With r²SCAN+U, we obtain for orthorhombic Cu2BiF8 [I222] a magnetization of 0.087 T and a DOS spin polarization at E_F of -54 %.

Calculations on Mn7ZnN2 [P4/mmm] with r²SCAN yield a magnetization of 1.11 T and a DOS spin polarization at E_F of -37 %.

With r²SCAN, we obtain for tetragonal In3CoY4 [P4/mmm] a magnetization of 0.038 T and a DOS spin polarization at E_F of 0.0 %.

Calculations on tetragonal Pd6MnGe [P4/mmm] with r²SCAN yield a magnetization of 0.48 T and a DOS spin polarization at E_F of -12 %.

Calculations on rhombohedral Fe3VZr2 [R-3m] with r²SCAN yield a magnetization of 0.49 T and a DOS spin polarization at E_F of 22 %.

Calculations on CrNpMoO6 [P-31c] with r²SCAN+U yield a magnetization of 0.77 T.

Calculations on Sr2LuIrO6 [P21/c] with r²SCAN yield a magnetization of 0.17 T and a DOS spin polarization at E_F of -100 %.

With r²SCAN, we obtain for orthorhombic Sc3Y [Cmcm] a magnetization of 0.29 T and a DOS spin polarization at E_F of -12 %.

With r²SCAN, we obtain for tetragonal BiPt5Mn [P4/mmm] a magnetization of 0.45 T and a DOS spin polarization at E_F of 6 %.

With r²SCAN, we obtain for triclinic Ir2Ni8W [P-1] a magnetization of 0.16 T and a DOS spin polarization at E_F of -23 %.

With r²SCAN, we obtain for Cs2Cu3PdF12 [R-3m] a magnetization of 0.041 T.

With r²SCAN, we obtain for orthorhombic Hf2BaF11 [Ibam] a magnetization of 0.047 T and a DOS spin polarization at E_F of -100 %.

Calculations on tetragonal Pt4Co5 [I4/mmm] with r²SCAN yield a magnetization of 1.12 T and a DOS spin polarization at E_F of -46 %.

With r²SCAN, we obtain for orthorhombic Pa2PbF11 [Ibam] a magnetization of 0.044 T and a DOS spin polarization at E_F of 100 %.

Calculations on EuZnIO6 [P312] with r²SCAN yield a magnetization of 0.60 T.

With r²SCAN, we obtain for hexagonal PuHS [P-6m2] a magnetization of 1.20 T and a DOS spin polarization at E_F of 100 %.